Computed values

With harmonic transition-state theory on optB88-vdW//rev-vdW-DF2, we obtain for the conversion of surface-bound SiH2OC(CH3)(CHC(CH3)(O)) to surface-bound SiHOC(CH3)(CHC(CH3)(O)) plus one H adatom on the silicon-terminated (011) face of MnP-type RhSi (b the shortest axis, c the longest) (remark: the same calculation in rev-vdW-DF2 missed its lab check on barriers) a log10 of the forward rate coefficient in s⁻¹ at 200 °C of 11.0, a log10 of the forward rate coefficient in s⁻¹ at 300 °C of 11.4, a log10 of the forward rate coefficient in s⁻¹ at 400 °C of 11.7 and a log10 of the reverse reaction rate per site in s⁻¹ at unit coverages and 300 °C of 9.4.
Calculations on the vapor-phase conversion of SiHCl3 and AlH(CH3)2 into SiH2Cl2 and Al(CH3)2Cl by exchange of ligands with r2SCAN-D4//ωB97X-D3(BJ) (remark: not checked against measurements) yield a ΔH‡ (298 K, singlet path, vs. separated reactants) of -12.5 kJ mol⁻¹.
Calculations on the etch step (*Ge)(*Si)SiCl2 + Cl(g) → (*Si)SiCl3 + *Ge• (Cl• breaking the Si-Ge back bond, from the Si side; once the site has reacted with 1 Cl2) on Si0.5Ge0.5(100)-(2×1), with one Cl on each dimer atom (1.22 nm² cell) with r2SCAN+rVV10 (remark: not checked against measurements; includes the strain of a crowded layer; one random arrangement of the alloy; without the halogen atom's spin-orbit coupling) yield an adsorption energy E_ads prior to reaction, with negative values for exothermic adsorption of -0.36 eV.
With LDA on r2SCAN+rVV10 geometries, we obtain for a freestanding Hf0.5Zr0.5O2 membrane with (101) faces and 3 cation layers, derived from the tetragonal P42/nmc polymorph (indexed with a = 3.6 Å, b = 3.6 Å, c = 5.2 Å, alternating Hf/Zr layers, no adsorbates) (remark: not checked against measurements) a relative energy of the parent bulk polymorph, referenced to bulk monoclinic P21/c of 84.7 meV per cation.
Calculations on the reaction Ru(EtCp)2 → C14H17Ru* + H* (by C-H scission; Ru(EtCp)2 = bis(ethylcyclopentadienyl)ruthenium) at a full inhibitor layer of trimethoxy(propyl)silane (bound by Si(nPr)(OMe)3 → SiC5H13O2* + CH2O* + ½ H2; 2.0 per nm²), less one molecule per cell, on clean Mo(110) (10 Pa gas pressure, 1.54 nm² cell) with transition-state theory on rev-vdW-DF2//r2SCAN+rVV10 (remark: not checked against measurements; with estimated vibrations) yield a lg(r_net / s⁻¹) per site, competing pathways excluded, T = 150 °C of 4.2, a lg(r_net / s⁻¹) per site, competing pathways excluded, T = 250 °C of 4.1 and a lg(r_net / s⁻¹) per site, competing pathways excluded, T = 350 °C of 4.1.
With r2SCAN, we obtain for a Si vacancy near the interface of SiO2 on the polar faces of 4H-SiC (3.2 Å into the 4H-SiC from interface 1, the Si face, (0001), of 4H-SiC against SiO2, at a site bonded to 4 C) (remark: one site in one model; shallow levels aren't counted; the defect moves or rebonds away from this site) an equilibrium charge state for E_F = E_VBM of 4H-SiC of 2 e and a stable charge state for E_F at the 4H-SiC conduction band minimum of -3 e.
Calculations on interstitial H in amorphous Ga-Zn-O with an Ga/Zn atomic ratio of 1/2 (total charge -1, r(H–Zn)₁ = 1.68 Å, r(H–Zn)₂ = 1.70 Å, r(H···O) = 2.45 Å to the nearest O) with r2SCAN (remark: a learned potential made the glass; this method's wavenumbers just missed their lab check) yield a highest H vibrational frequency in the harmonic approximation of 1402 cm-1 and a Bader net charge on hydrogen of -0.43 e.
With r2SCAN, we obtain for K migration by the interstitial mechanism in diamond cubic Si (space group Fd-3m) (path: the lowest for long-range travel, charge +1) (remark: this method missed its lab check) a lowest principal value of the migration dipole tensor, P_saddle − ⟨P_ground⟩ with the ground state averaged over its orientations (positive when it dilates the lattice) of -12.9 eV, a second-largest eigenvalue of the migration dipole tensor P_sad − ⟨P_gs⟩, ground state averaged over its orientations, positive sign for dilation of 8.1 eV and a largest principal value of the saddle-point elastic dipole tensor relative to the orientationally averaged ground-state dipole tensor (positive for lattice expansion) of 8.1 eV.
With HISS, we obtain for the point defect Li(i) in monoclinic HfO2 (net magnetization 0 μB (q = +1), 1 μB (q = 0)) (remark: one charge is never the lowest (negative U); the host also self-traps holes; such values missed their lab check) a classical (Franck-Condon) emission energy for radiative hole capture at charge 0 of 5.08 eV.
With LAK, we obtain for interstitial O in a stack of amorphous HfO2 between W(110) electrodes (1.2 Å from the electrode's outer plane at interface 1, 8.8×10¹³ per cm²) (remark: one site in one model; includes a wider rearrangement of the stack; not checked against measurements) a defect formation energy for electrons exchanged with the electrode Fermi level, with respect to O2 molecules of -4.30 eV.
With HSE06, we obtain for the point defect Sn(Zn) in rhombohedral GaInO4Zn (space group R3m) (ordered model, q = +2) (remark: its small supercell probably lowers the symmetry) a d_Sn–O (3 nearest O) of 1.97 Å, a Sn–O stretching force constant for the 3 nearest O neighbors of 15.3 eV/Å², a distance between Sn and its 4th closest O neighbour of 1.99 Å, a Sn–O stretching force constant for the 4th nearest O atom of 13.0 eV/Å², a distance between Sn and its 5th closest O neighbour of 2.28 Å and a Sn–O stretching force constant for the 5th nearest O atom of 0.6 eV/Å².
With ωB97X-D3(BJ), we obtain for gaseous YCp3⁺ (doublet, cation of: tris(cyclopentadienyl)yttrium) a zero-point energy E_ZP of 6.899 eV.
With HSE06, we obtain for H_i point defect near the interface of a-Al2O3 on a-InGaZn4O7 (1.7 Å deep in the amorphous InGaZn4O7 measured from interface #2, number of bonds: 1 to O for charge +1 e, 2 to Zn for charge -1 e) (remark: one site in one model; its depth differs with its charge; this method missed its lab check) an effective correlation energy U (negative for negative-U behavior), charge state 0 of -3.84 eV.
With PBE0-D3(BJ)//ωB97X-D3(BJ), we obtain for the gas-phase ion-pair formation e⁻ + [LiH]2 → LiH⁺ (as loosely held pieces) + LiH⁻ + e⁻ (remark: not checked against measurements) a thermochemical threshold E_th(0 K) of 9.18 eV.
With RPBE//r2SCAN+rVV10, we obtain for the reaction HF(g) → F(surface) + 1/2 H2(g) on initially bare W(110), after adsorbing 21.2 F per nm² (0.85 nm² cell) (remark: r2SCAN+rVV10 missed its lab check; a rebuilt layer, which a real surface needn't reach) an average ΔE of reaction over the coverage range from zero to the present coverage of -0.58 eV.
Calculations on hexagonal Ir3Mo (space group P63/mmc) (structure optimized with r2SCAN) with r2SCAN yield a ⟨v_F⟩ of 5.76 ×10⁵ m/s.
With r2SCAN, we obtain for an O atom (bonded to 3 In and 1 Ga; 3.73 Å from the defect) at interstitial H (charge -1; as a hydroxyl; nearest metals In at 2.6 Å, In at 2.6 Å, In at 2.7 Å, Ga at 2.8 Å and In at 2.8 Å) in amorphous phase of In-Ga-Zn-O with 2:2:1 cation stoichiometry (remark: such values missed their lab check; a learned potential made the glass; it may ionize in a larger cell; metals trap two of the electrons, and in HSE06 such forms are almost never as stable as charge +1) a nuclear quadrupole coupling constant C_Q of ¹⁷O of -3.02 MHz and an asymmetry η_Q of the quadrupole coupling tensor of 0.51.
With r2SCAN-D4//ωB97X-D3(BJ), we obtain for the gas-phase dissociative electron attachment e⁻ + AsH2(NEtMe) → AsH2⁻ + NEtMe (remark: not checked against measurements) a thermochemical threshold E_th(0 K) of 0.82 eV.
With r2SCAN+rVV10, we obtain for the reaction Mg(C5H5)2(g) + H* → MgC5H5* + C5H6(g) (exchange with a surface group; the molecule's C atom bonds to the surface group's H atom, and the rest of the molecule stays on the surface) at a surface N adatom on GaN(0001)-(2×2):H with N adatoms (1.05 nm² surface cell) (remark: not checked against measurements) an E_ads of the unreacted molecule (negative = bound) of -1.02 eV, an E(separated products) − E(separated reactants) of 0.72 eV, an E(adsorbed products) − E(separated reactants), before desorption of 0.12 eV and a desorption energy of the gaseous product of 0.60 eV.
With ωB97M-V//ωB97X-D3(BJ), we obtain for the gas-phase dissociation Hf(NH2)(NMe2)2⁻ → Hf(NMe2)2 + NH2⁻ (remark: not checked against measurements) a 0 K dissociation energy of 3.71 eV.
Calculations on gaseous MoFCl⁺ (quartet, cation of: chlorofluoromolybdenum) with B2GP-PLYP-D3(BJ)//ωB97X-D3(BJ) (remark: the doublet is spin-contaminated, so the true gap may differ much) yield a change in electronic energy from quartet to doublet of 0.51 eV.
With r2SCAN-D4//ωB97X-D3(BJ), we obtain for dissociative ionization of gaseous VF5 into VF4 + F⁺ + 2 e⁻ by electron impact (remark: not checked against measurements; a structure keeps a stray imaginary mode) a thermochemical threshold E_th(0 K) of 20.90 eV.
Calculations on Si-N bond breaking by 2 HF (aqueous, Si3N4 cluster model Si(OH)3-N(SiH3)2) (1 M pre-complexed etchant, +3 explicit H2O, associative route) with LC-ωPBE-D3(BJ)/SMD//B3LYP-D4 (remark: this method missed its lab check) yield a relative Gibbs energy of the pre-reactive complex (25 °C, separated reactants as zero) of 31.4 kJ mol⁻¹, a ΔG_TS1 relative to the sum of the isolated reactants (Si–F bond making, T = 25 °C) of 65.1 kJ mol⁻¹, a Gibbs free energy of the first intermediate (adduct) relative to the separated reactants at 25 °C of 42.5 kJ mol⁻¹, a second-intermediate free energy referenced to the free reactants (adduct, 25 °C) of 28.8 kJ mol⁻¹, a free energy of the H-transfer transition state TS3 relative to the isolated reactants at 25 °C of 55.3 kJ mol⁻¹ and a Gibbs energy of the third reaction intermediate (adduct) minus the summed Gibbs energies of the individual reactants at 25 °C of 42.7 kJ mol⁻¹.
With ωB97M-V//ωB97X-D3(BJ), we obtain for the gas-phase dissociative ionization e⁻ + AsEt → As + C2H5⁺ + 2 e⁻ (remark: not checked against measurements) a thermochemical threshold E_th(0 K) of 10.25 eV.